DFT results

At the HSE level, a (1 0 0) slab of magnesium mercury selenide MgHg4Se5 (space group I-4m2) (6.5 Å thick) shows a calculated energy gap of 1.43 eV.
According to r²SCAN, a neutral Ni vacancy (V_Ni) (site 1 of 2) in francium nickel sulfide Fr2Ni3S4 (space group Fmmm) (36 atoms/cell) has a mean radial displacement of the defect's first coordination shell (positive outward) of 0.127 Å and a maximum atomic displacement in the host lattice of 0.160 Å.
According to HSE, ScIn2Ga4AlAs8 (space group Pm) has a ΔH_f of -0.50 eV atom⁻¹.
At the LDA level, intermetallic Hf2ZrCo (space group Cmc21) shows a density of electronic states g(E) within roughly 0.4 eV on either side of the Fermi level of 1.185 states/eV per atom.
According to vdW-DF2, the (0 1 0) Sr2Bi2O2Te3 surface (space group C2/m) (8.5 Å thick) (remark: doubtful: it includes the strain energy of another functional's geometry) has a specific surface energy of 0.48 J/m^2.
At the HSE level, a Zr atom occupying a Ta lattice site (Zr_Ta) (site 2 of 2) in tantalum vanadium molybdenum carbide Ta4VMoC4 (space group P-1) (1 of 12 replaced) (remark: doubtful: the cell isn't fully relaxed) shows a substitutional energy of -0.15 eV.
According to r²SCAN, a neutral Ga antisite on the Ti site (Ga_Ti) in intermetallic Ti2Ni2Ga (space group P4/mbm) (30 atoms/cell) has a density of electronic states g(E) within roughly 0.4 eV on either side of the Fermi level of 0.606 states/eV per atom.
At the GGA-PBEsol level, the (001) surface of IrAsTe (space group P21/c) (12.4 Å film) shows an ionization potential of 4.77 eV.
According to HISS, the (11-20) Sn4SbP2 surface (space group R-3m) (10.2 Å thick) has a density of electronic states g(E) within roughly 0.2 eV on either side of the Fermi level of 0.243 states/eV per atom.
According to HSE, the (100) surface of La2Pt2Au (space group P4/mbm) (11.5 Å film) (remark: doubtful: it includes the strain energy of another functional's geometry) has a specific surface energy of 1.13 J/m^2.
According to rev-vdW-DF2, Mg3Ga2Al (space group Ibam) (remark: doubtful: it includes the strain energy of another functional's geometry) has a ΔH_f of -0.12 eV atom⁻¹.
At the LDA level, a (1 0 0) slab of yttrium gallium oxide Y4Ga2O (space group I4/mmm) (11.2 Å thick) (remark: doubtful: it includes the strain energy of another functional's geometry) shows a specific surface energy of 1.24 J/m^2.
At the vdW-DF2 level, the indium gallium aluminum oxide InGa2AlO6 (space group C2/c) (remark: doubtful) shows a hole effective mass (harmonic mean over directions) of 2.292 m_0.
According to MS-PBEl, the (110) surface of ZrIrCoZn (space group F-43m) (4.3 Å film) has a density of electronic states g(E) within roughly 0.2 eV on either side of the Fermi level of 0.772 states/eV per atom.
According to r2SCAN+D3(BJ), the calcium zinc oxide Ca5ZnO6 (space group C2/m) has a ΔH_f of -2.97 eV atom⁻¹.
At the GGA-PBEsol level, CsHSe (space group R3m) shows a hole effective mass (harmonic mean over directions) of 0.818 m_0, a polycrystalline shear modulus in the Voigt-Reuss-Hill approximation of 3.25 GPa, a Young's modulus (Voigt–Reuss–Hill average) of 8.82 GPa, a C11 of 21.12 GPa and a C12 of 10.41 GPa.
At the GGA-PBEsol level, a P atom occupying a S lattice site (P_S) (site 1 of 3) in WSn3S5Se3 (space group Cm) (1 of 10 replaced) shows a substitutional energy of 1.52 eV.
According to r²SCAN, a neutral F vacancy (V_F) (site 3 of 3) in K2H2FeOF5 (space group C2/c) (44 atoms/cell) has a calculated largest gap near E_F of 2.230 eV and a calculated E_gap (HOMO-LUMO) of 0.000 eV.
According to GGA-PBEsol, Bi substituting for Ti in Mg2TiO4 (space group Pbam) (1 in 4) has a substitutional energy of 7.45 eV.
According to HSEsol, a 2D slab of ZrPt2Se5Te (space group Cm) (2L) (remark: doubtful) has a CBM depth below vacuum of 4.40 eV.
At the LDA level, the (11-20) surface of WCo (space group R-3m) (8.0 Å film) (remark: doubtful: it includes the strain energy of another functional's geometry) shows a specific surface energy of 2.84 J/m^2.
According to HSE, the titanium tantalum niobium carbide TiTaNb3C4 (space group Cm) has a density of electronic states g(E) within roughly 0.4 eV on either side of the Fermi level of 0.314 states/eV per atom.
According to N12, the (0 1 0) scandium(III) telluride surface (space group C2/c) (18.3 Å thick) (remark: doubtful: it includes the strain energy of another functional's geometry) has a specific surface energy of 0.23 J/m^2.
According to r²SCAN, the (1 0 0) intermetallic BaMgAu surface (space group P4/nmm) (13.4 Å thick) has a specific surface energy of 0.67 J/m^2.